First-principles data

Calculations on orthorhombic Cu12Sb3AsS16 in Amm2 with r2SCAN yield a states at the Fermi level per eV per atom of its element (Cu 3d) of 0.091, a states at the Fermi level per eV per atom of its element (Sb 5s) of 0.049, a states at the Fermi level per eV per atom of its element (Sb 5p) of 0.007, a states at the Fermi level per eV per atom of its element (As 4s) of 0.049, a states at the Fermi level per eV per atom of its element (As 4p) of 0.006 and a states at the Fermi level per eV per atom of its element (S 3p) of 0.096. With r2SCAN, we obtain for hexagonal SrHgSn in P63mc a shear modulus of 22.9 GPa, a Young's modulus of 57.0 GPa, a Poisson ratio of 0.24, a density of 7.69 g/cm³, a hydrostatic bulk modulus of 29.4 GPa and a universal anisotropy index of 2.7. With r2SCAN, we obtain for K2LuIO6 in Fm-3m an electrons per atom (filled shells, I 5p) of 1.4, a band centre from the valence band top (filled shells, I 5p) of -6.23 eV, an electrons per atom (filled shells, O 2p) of 5.0 and a band centre from the valence band top (filled shells, O 2p) of -2.18 eV. With r2SCAN, we obtain for tetragonal Ba3Zn2 in P4/mbm a volume of 40.1 Å³ per atom. Calculations on orthorhombic ordered Cs0.5K0.5EuI3 in Amm2 with r²SCAN+rVV10 yield an effective density of valence states at 300 K of 1.3e+21 per cm³, a distance to the next valence band of its spin of 0.00 eV and a distance to the valence top of the other spin of 2.71 eV. With r2SCAN, we obtain for rhombohedral CaLaAl in R-3m a volume of 31.2 Å³ per atom. Calculations on tetragonal Ba2Ni4Ga3Si in P-4m2 with r2SCAN yield a unscreened plasma energy of free electrons of 4.22 eV, a least unscreened plasma energy over polarisations of 2.70 eV, a lowest plasmon of 11.57 eV, a plasmonic quality −ε1/ε2 at 633 nm of 0.56, a sunlight absorbed by an opaque piece of 40 % and a daylight through a 10 nm film of 37 %. Calculations on tetragonal Mg14AgSn in P4/mmm with r2SCAN yield an elastic constant (C11) of 74.3 GPa, an elastic constant (C12) of 18.7 GPa, an elastic constant (C13) of 37.1 GPa, an elastic constant (C33) of 56.0 GPa, an elastic constant (C44) of 28.1 GPa and an elastic constant (C66) of 13.9 GPa. Calculations on cubic CsSi (cesium monosilicide) in P-43n with r2SCAN yield a shear modulus of 5.7 GPa, a Young's modulus of 15.0 GPa, a Poisson ratio of 0.31, a density of 3.39 g/cm³, a hydrostatic bulk modulus of 13.4 GPa and a universal anisotropy index of 0.30. Calculations on tetragonal ZrMn3Pt12 in P4/mmm with r2SCAN yield a states at the Fermi level of 0.68 per eV per atom. Calculations on MgGa2VO6 in P1 with r²SCAN+U yield a volume of 9.8 Å³ per atom. Calculations on Hf3ZrAs2P2 in P3m1 with r2SCAN yield a resistivity times mean free path along worst axis of 45.6 ×10⁻¹⁶ Ω m². With r2SCAN, we obtain for NaLi2US4 in I-4m2 a mean Bader charge (Na) of 0.85 e, a mean Bader charge (Li) of 0.91 e, a mean Bader charge (U) of 2.18 e and a mean Bader charge (S) of -1.21 e. Calculations on orthorhombic VPdPt in Imm2 with r2SCAN (remark: With all its spins parallel, the crystal lies 73 meV per spin above this order in r2SCAN, which is far less than in the model. So its spins don't follow the model, and none of these values can be relied on) yield a Curie Weiss temperature of -639 K. Calculations on orthorhombic Fr2PuO3 in Cmc21 with r²SCAN+U yield a formation energy of -2.41 eV per atom. With r2SCAN, we obtain for tetragonal Cu7ZnSi2 in I4/mmm a states at the Fermi level per eV per atom of its element (Cu 3d) of 0.091, a states at the Fermi level per eV per atom of its element (Zn 3d) of 0.004 and a states at the Fermi level per eV per atom of its element (Si 3p) of 0.41. Calculations on rhombohedral K4La3BiO8 in R-3m with r²SCAN shifted to the HSE06 gap + SOC yield a refractive index at long wavelengths of 1.98, an electronic permittivity of 3.91, a refractive index at 589 nm of 2.04, a birefringence at long wavelengths of 0.133, a birefringence at 589 nm of 0.149 and a Abbe number of 20. With r2SCAN, we obtain for hexagonal SrPt3Ge2 in P63/mmc a mean Bader charge (Sr) of 1.45 e, a mean Bader charge (Pt) of -0.73 e and a mean Bader charge (Ge) of 0.36 e. With r2SCAN, we obtain for orthorhombic ordered Na2AuSb0.5P0.5 in Amm2 a formation energy of -0.55 eV per atom. With HSE06, we obtain for hexagonal Pu3Cl3F5 in P-62m a calculated band gap of 0.00 eV. Calculations on tetragonal ZrPtCuSi2 in I-4m2 with r2SCAN yield a mean Bader basin volume (Zr) of 14.5 Å³, a mean Bader basin volume (Pt) of 21.6 Å³, a mean Bader basin volume (Cu) of 11.7 Å³ and a mean Bader basin volume (Si) of 13.9 Å³. Calculations on orthorhombic Mg3GaAl in Immm with r2SCAN yield an electrons per atom (filled shells, Ga 4s) of 1.4, a band centre from the Fermi level (filled shells, Ga 4s) of -6.79 eV, an electrons per atom (filled shells, Ga 4p) of 3.4, a band centre from the Fermi level (filled shells, Ga 4p) of -3.04 eV, an electrons per atom (filled shells, Al 3p) of 3.0 and a band centre from the Fermi level (filled shells, Al 3p) of -3.08 eV. Calculations on monoclinic La2IrCu2 in C2/m with r2SCAN yield a unscreened plasma energy of free electrons of 2.67 eV, a least unscreened plasma energy over polarisations of 2.38 eV, a lowest plasmon of 11.86 eV, a sunlight absorbed by an opaque piece of 44 %, a daylight through a 10 nm film of 27 % and a width of hyperbolic range of 0.00 eV. Calculations on monoclinic C10H22Cl4N2Pd in P21/c with r²SCAN+rVV10 shifted to the HSE06 gap yield an onset of direct absorption at 1 per μm of 3.63 eV, a calculated onset above band gap of 0.05 eV, an onset of direct absorption at 10 per μm of 3.70 eV, a direct absorption at 589 nm of 0.00 per μm and an efficiency of an ideal solar cell 0.5 μm thick by direct absorption of 0.8 %. Calculations on monoclinic La2OSe2 in P21/c with r2SCAN yield an elastic constant (C11) of 111 GPa, an elastic constant (C12) of 58.0 GPa, an elastic constant (C13) of 42.3 GPa, an elastic constant (C22) of 105 GPa, an elastic constant (C23) of 58.8 GPa and an elastic constant (C33) of 124 GPa. Calculations on orthorhombic Y2CuSe in Cmcm with r2SCAN yield an electrons per atom (filled shells, Y 4d) of 2.1, a band centre from the Fermi level (filled shells, Y 4d) of -2.45 eV, an electrons per atom (filled shells, Cu 3d) of 9.7, a band centre from the Fermi level (filled shells, Cu 3d) of -3.16 eV, an electrons per atom (filled shells, Se 4p) of 4.6 and a band centre from the Fermi level (filled shells, Se 4p) of -4.87 eV. Calculations on BaAuZnGa2 in I-4m2 with r2SCAN yield an interband ε2 (0.5 eV) of 66, an interband ε2 (0.75 eV) of 33, an interband ε2 (1 eV) of 23, an interband ε2 (1.25 eV) of 21, an interband ε2 (1.5 eV) of 20 and an interband ε2 (2 eV) of 20. Calculations on tetragonal RhPt6Zn in P4/mmm with r2SCAN yield a states at Fermi level with spin-orbit coupling of 1.12 per eV per atom and a cohesive energy with spin-orbit coupling of 4.88 eV/atom. Calculations on cubic FeRhPdCu in F-43m with r2SCAN yield an elastic constant (C11) of 239 GPa, an elastic constant (C12) of 178 GPa and an elastic constant (C44) of 121 GPa. Calculations on hexagonal Sc3CuGa3Ge2 in P-62m with r2SCAN yield a field gradient Vzz (Ge) of -9.41 ×10²¹ V/m², a field gradient's asymmetry (Ge) of 0.00, a quadrupole coupling size (Ge) of 44.6 MHz and a highest NQR line (Ge) of 7.43 MHz. Calculations on hexagonal Lu5In3 in P63/mcm with r2SCAN yield a width of hyperbolic range of 0.00 eV and a mean interband ε2 from 800 to 2500 nm of 34. Calculations on tetragonal CaPd2Sb2 in I4/mmm with r2SCAN yield a formation energy of -0.73 eV per atom.